Q: What does DFT-r2SCAN give for Zr2CoIr [Amm2]?
A: The average Bader charge of Zr is 1.54 e, the average Bader charge of Co is -1.13 e and the average Bader charge of Ir is -1.96 e.

Task: estimate the DFT-r2SCAN result for Ti5C3As2 [No. 166].
Answer: average Bader charge of Ti 1.63 e, average Bader charge of C -1.96 e and average Bader charge of As -1.14 e